| formula | system | functional | remark | shortest C(adsorbate)-Hf(surface) bond length [angstrom] | shortest H(adsorbate)-Hf(surface) bond length [angstrom] | shortest Al(adsorbate)-O(surface) bond length [angstrom] | largest Al-C bond length change, adsorbed minus free molecule [angstrom] | largest C-H bond length change, adsorbed minus free molecule [angstrom] |
|---|---|---|---|---|---|---|---|---|
| AlMe3 adsorbed on bare amorphous HfO2 | coverage 0.84 per nm², intact | r2SCAN+rVV10 | one small patch, and a learned potential made the glass | 2.43 | 2.22 | 1.80 | 0.163 | 0.013 |